How well do first-principles methods describe NdFeSi (P4/nmm)?

Net moment: calculated: GGA-PBE 1.112 μB/atom | expt.: 0.467 μB (saturation moment per atom, PbFCl type)
Lattice constant c: calculated: GGA-PBE 6.856 Å | expt.: 6.893 Å (PbFCl type)
Lattice constant a: calculated: GGA-PBE 4.068 Å | expt.: 4.057 Å (PbFCl type)